Calculated properties

Task: estimate the ωB97M-V//ωB97X-D3(BJ) result for the gas-phase dissociation Hf(OMe)3(OSiMe3) → Hf(OMe)2(OSiMe3) + OCH3 (remark: not checked against measurements).
Answer: energy required to break the bond at T = 0 K 5.14 eV

Q: What does CCSD(T)//ωB97X-D3(BJ) give for the gas-phase dissociation Rh(CO)(PMe3) → Rh(CO) + PMe3 (remark: not checked against measurements)?
A: The energy required to break the bond at T = 0 K is 1.91 eV.

Task: estimate the CCSD(T)//ωB97X-D3(BJ) result for the gas-phase dissociation BMe2(OCH2CF3) → BMe(OCH2CF3) + CH3 (remark: not checked against measurements).
Answer: energy required to break the bond at T = 0 K 4.41 eV

Task: estimate the PBE0-D3(BJ)//ωB97X-D3(BJ) result for the gas-phase dissociation WO2(OtBu)2 → WO2(OtBu) + OtBu (remark: not checked against measurements).
Answer: energy required to break the bond at T = 0 K 4.72 eV

Task: estimate the ωB97M-V//ωB97X-D3(BJ) result for the gas-phase dissociation W(vtms)(CO)4 → W(vtms)(CO)3 + CO (vtms: vinyltrimethylsilane) (remark: not checked against measurements).
Answer: energy required to break the bond at T = 0 K 1.45 eV

Q: What does ωB97M-V//ωB97X-D3(BJ) give for the gas-phase dissociation MgCp(NEt2) → Mg(NEt2) + Cp (remark: not checked against measurements)?
A: The energy required to break the bond at T = 0 K is 3.72 eV.

Task: estimate the B2GP-PLYP-D3(BJ)//ωB97X-D3(BJ) result for the gas-phase dissociation VCl3(OtBu) → VCl3 + OtBu (remark: not checked against measurements).
Answer: energy required to break the bond at T = 0 K 3.86 eV

Task: estimate the ωB97M-V//ωB97X-D3(BJ) result for the gas-phase dissociation CoCp(CO)(thf) → CoCp(CO) + THF (thf: tetrahydrofuran) (remark: not checked against measurements; the double hybrid and the other functionals disagree; a ground state's spin is unsure).
Answer: energy required to break the bond at T = 0 K 0.50 eV

Task: estimate the r²SCAN-D4//ωB97X-D3(BJ) result for the gas-phase dissociation LaCp2H → LaCpH + Cp (remark: not checked against measurements).
Answer: energy required to break the bond at T = 0 K 4.09 eV

Q: What does ωB97M-V//ωB97X-D3(BJ) give for the gas-phase dissociation YCp2H → YCpH + Cp (remark: not checked against measurements)?
A: The energy required to break the bond at T = 0 K is 4.70 eV.

Task: estimate the B2GP-PLYP-D3(BJ)//ωB97X-D3(BJ) result for the gas-phase dissociation CoEt(CO)4 → CoEt(CO)3 + CO (remark: not checked against measurements).
Answer: energy required to break the bond at T = 0 K 1.14 eV

Q: What does r²SCAN-D4//ωB97X-D3(BJ) give for the gas-phase dissociation La(vinyl)3 → La(vinyl)2 + C2H3 (remark: not checked against measurements)?
A: The energy required to break the bond at T = 0 K is 3.07 eV.